InP (P-6m2) by PET-OMAD-S (machine-learned potential) => elastic Debye temperature 242.4 K; vs measured: InP (zincblende, F-43m): Debye temperature = 321 K (300 K)